First-principles data

Q: What does HSE06 give for a Ti₂Co(100) slab in I4/mcm, no. 140 (5.8 Å thick film) (remark: doubtful: it includes the strain energy of another functional's geometry)?
A: The surface energy σ is 2.5 J m⁻².

Q: What does HSE06 give for the (010) surface of ScAgSe2 in P212121 (9.8 Å film)?
A: The electron affinity χ is 3.9 eV.

Q: What does HSE06 give for a Ta₁₁Ru(001) slab in Immm, no. 71 (13.7 Å thick film)?
A: The N(E) within ~0.2 eV of E_F is 0.809 states/eV per atom.

Task: estimate the WC result for Lu substituting for La (15-fold site) in La3Cu in Pnma (1 in 24).
Answer: N(E) within ~0.4 eV of E_F 1.323 states/eV per atom

Q: What does N12 give for the (001) surface of RhAg8 in I4/mmm (4.1 Å film) (remark: doubtful)?
A: The N(E) within ~0.2 eV of E_F is 0.550 states/eV per atom.

Q: What does SOGGA give for a ZnInNO(100) slab in Pca2₁, no. 29 (11.7 Å thick film) (remark: doubtful: it includes the strain energy of another functional's geometry)?
A: The surface energy σ is 1.2 J m⁻².

Task: estimate the PBEsol result for a neutral interstitial krypton atom in Cs₂PdTeO₆ in P-3m1, no. 164 (calculated in a cell of 30 atoms).
Answer: calculated largest gap near E_F 2.115 eV and calculated energy gap between occupied and unoccupied states 2.115 eV

Q: What does HSE06 give for scandium on the zirconium site (15-fold site) in Zr₃AlN in Cmcm, no. 63 (1 in every 18 substituted)?
A: The N(E) within ~0.4 eV of E_F is 0.437 states/eV per atom.

Q: What does PBEsol give for a neutral Bi-on-Ag antisite in SrAg2BiF8 in P-1 (36-atom cell, from the pure elements)?
A: The E_f is -5.0 eV.

Q: What does MACE-MPA-0 (machine-learned potential) give for Ti₃Mn₅ in Im-3m, no. 229?
A: The Voigt-Reuss-Hill Poisson ratio ν_VRH is 0.313, the longitudinal acoustic velocity (polycrystalline average) is 6.222 km s⁻¹, the polycrystalline transverse sound velocity is 3.247 km s⁻¹ and the Debye temperature (elastic) is 462.3 K.

Q: What does r2SCAN give for a neutral molybdenum vacancy (site 2 of 3) in VMo₃Ga₂C₂ in P3m1, no. 156 (calculated in a cell of 32 atoms)?
A: The mean radial shift ⟨Δr⟩ of the defect's first neighbours (negative if inward) is -0.089 Å and the maximum atomic displacement in the host lattice is 0.091 Å.

Q: What does N12 give for zinc on the cobalt site in Ir₂CoNi in I4/mmm, no. 139 (20% Zn substitution)?
A: The N(E) within ~0.4 eV of E_F is 1.489 states/eV per atom and the largest single-site spin moment (m_max) is 0.001 Bohr magnetons.

Q: What does optPBE-vdW give for CoPd₄Al₅ in P4/mmm, no. 123?
A: The magnetic moment is 0.0 Bohr magnetons per atom.

Q: What does PET-OMat-S (machine-learned potential) give for CoGe in R-3m?
A: The volume is 13 A^3/atom.

Task: estimate the BLYP result for a neutral hafnium-on-niobium antisite in HfNb₂IrO₈ in Cmmm, no. 65 (calculated in a cell of 24 atoms).
Answer: N(E) within ~0.4 eV of E_F 0.107 states/eV per atom

Task: estimate the r2SCAN+SOC result for Al substituting for Zn (11-fold site) in Ir2AuZn4 in Cmmm (1 in 16) (remark: doubtful: it includes the strain energy of another functional's geometry).
Answer: substitution energy E_sub -1.0 eV